First-principles data

* Li2AlGaTe4 (I-4): MS2 (remark: doubtful: it includes the strain energy of another functional's geometry) energy of mixing from LiGaTe2 and LiAlTe2 in the I-42d structure 0.529 meV/atom